Computed values

Formula  Symmetry  System  Functional  Remark  Result
SiH3N(CH3)2 on the Ni/Si-terminated (111) surface of NiSi  -  -  rev-vdW-DF2  some starts fell apart, so it may be short-lived  d_min(N–Si), adsorbate N to surface Si 2.02 angstrom; intramolecular C–N bond length of the adsorbed species 1.50 angstrom; intramolecular N–Si bond length of the adsorbed species 1.85 angstrom; largest Si-H bond length inside the adsorbate 1.50 angstrom
scandium rhodium germanide ScRhGe  P-62m, #189  r2SCAN-relaxed structure  PBEsol  -  ballistic conductance per unit area across the (0001) plane 0.793 ×10¹⁵ S/m²; ballistic conductance per unit area across the (10-10) plane 0.181 ×10¹⁵ S/m²; ballistic conductance per unit area across the (11-20) plane 0.182 ×10¹⁵ S/m²; ballistic conductance per unit area across the (10-11) plane 0.677 ×10¹⁵ S/m²
initially unpassivated molybdenum (110) surface with sulfur adsorbed to an areal density of 1.2 atoms/nm²  -  surface area of 0.84 nm² per cell  r2SCAN+rVV10  -  Bader charge state (average net charge) of newly added S attached to 4 Mo -0.90 e; d_S-Mo (avg.), added S bound to 4 Mo 2.566 angstrom
interstitial H2O (molecular or as 2 OH) in a-In-Ga-Zn-O with In:Ga:Zn = 5:1:3  -  at a site beside a void where it rests at charge 0 as two hydroxyls, with O bonded to Zn at 1.93 Å, In at 2.14 Å, and O bonded to In at 2.18 Å, Zn at 2.22 Å, In at 2.25 Å, Fermi level at the conduction band minimum, against water vapour  HSE06  a learned potential made the glass; not checked against measurements, and a related check on crystals missed; without dispersion; one site in one model  E_form, charge state 0 -0.52 eV
diffusion of the pair of substitutional Ge and a vacancy on Si sites along the Σ7 (321)[-111] symmetric tilt grain boundary in diamond-cubic Si  -  q = 0  r²SCAN  not checked against measurements  migration energy along [-111] 2.80 eV; migration energy along [1-45] 2.80 eV; minimum migration barrier over directions, relative to the bulk value 2.28 eV; migration barrier in the easiest direction minus the bulk's, plus the segregation energy -0.77 eV
gallium phosphide GaP  F-43m, #216  Sn_P at the (111) intrinsic stacking fault, charge state -1  r2SCAN (VASP)  not checked against measurements; uncertain by about 0.005 eV from the potential step across the fault  dopant segregation energy at the site closest to the fault plane, taken from the side of the polar fault with the lower dopant energy, negative values meaning segregation is favored -0.042 eV
the gas-phase dissociative electron attachment e⁻ + CHF2CHF → CHF2CF + H⁻  -  parent molecule: 1,2,2-trifluoroethyl radical  ωB97M-V//ωB97X-D3(BJ)  not checked against measurements  0 K thermochemical threshold energy 3.24 eV
clean C54-TiSi2(001)  -  reaction Hf(NMe2)4 → Hf(NMe2)3* + NMe2* (Hf(NMe2)4 = tetrakis(dimethylamido)hafnium) at a full inhibitor layer of butylphosphonic acid (bound by BuPO3H2 → PC4H10O3* + H*; 3.8 per nm²), A = 1.57 nm² per cell  optB88-vdW//r2SCAN+rVV10  not checked against measurements; other bonds change too; the slab has a lower form  ΔE_rxn (separated reactants → adsorbed products) -1.52 eV
a-Al2O3 (7.2 OH/nm²)  -  reaction O-H* + MoCl5 → O-MoCl4* + HCl at a full inhibitor layer of butylphosphonic acid (bound by BuPO3H2 + OH* → PC4H10O3* + H2O; 5.4 per nm²), cell footprint 1.11 nm², gas pressure set to 10 Pa  transition-state theory on rev-vdW-DF2//r2SCAN+rVV10  not checked against measurements; from a constrained structure, not a true saddle; one patch of a glass that a learned potential made; the reference layer relaxed to a lower form; the slab has a lower form; with estimated vibrations  decadic logarithm of the rate coefficient in s⁻¹ for reaction out of the adsorbed state at 400 °C -61.3
rutile TiO2 with 1 Y_Ti and 1 Li_i per 8-f.u. cell  -  lowest-energy configuration found, zero stress, space group P1  DD-PBE0 on r2SCAN+rVV10 geometries  not checked against measurements  calculated band gap Eg 3.90 eV
amorphous oxide with a metal composition of In:Ga:Zn = 4:2:3  -  In atom (bonded to 5 O; 3.03 Å from the defect) at an O vacancy (charge +2; the missing O was bonded to 2 In, 1 Ga and 1 Zn; nearest metals Ga at 2.1 Å, In at 2.4 Å, In at 2.5 Å, Zn at 2.7 Å and In at 3.0 Å)  HSE06 on r2SCAN geometries  such values missed their lab check, which had only other elements; a learned potential made the glass  C_Q (e²qQ/h) of ¹¹⁵In -307 MHz
Σ83 [1-10]/(119) STGB of an fcc gold bicrystal  -  -  r²SCAN  not checked against measurements; a lower structure may exist; the work of separation may be too high; may not be converged; may depend on the cell's size  work of separation per unit area 1.75 J/m2
rutile cell of 8 TiO2 formula units in which 1 Al and 1 Ta occupy Ti sites  -  most stable configuration found, (001)-oriented film, +2% in-plane biaxial strain, Cm symmetry, axes of the ideal rutile cell, a ≤ b  PBEsol  not checked against measurements; the cell is polar, so this may be a frozen ferroelectric's response; undoped rutile TiO2 comes out much too soft; includes local shifts around the defects  ionic polarisation using formal charges 6.4 μC cm⁻²
gaseous VO2(OH)  -  name: hydroxodioxovanadium  B2GP-PLYP-D3(BJ)//ωB97X-D3(BJ)  not checked against measurements; the double hybrid and the other functionals disagree; spin-contaminated  IE_v 12.18 eV; adiabatic ionisation potential (AIP) 11.39 eV
carbon-doped oxide (SiCOH) with two CH3 for every three Si (amorphous Si27C18O45H54 model)  -  reaction Si-O + H2 → Si-H + H-O of one molecule with one Si-O bond, pre-reaction complex at one representative 1.64 Å Si–O bond, attacked Si coordinated by 3 O and 1 C, leaving O by 2 Si, Si–O–Si angle 138°  r2SCAN+rVV10  the glass is a bond-switching model  net Bader charge of the silicon atom under attack 3.15 e; Bader charge q(O) of the leaving atom -1.65 e; Bader charge q of the attacking H from the incoming molecule 0.02 e; transferred-H Bader charge -0.02 e
single gas-phase pair of neutral I and Lu atoms  -  ΔE = E_pair − ΣE_atom, lowest electronic state identified  scalar-relativistic CCSD(T)  not checked against measurements  interaction energy at a separation of 2 Å 2.896 eV; interaction energy at a separation of 2.2 Å -1.387 eV; interaction energy at a separation of 2.4 Å -3.411 eV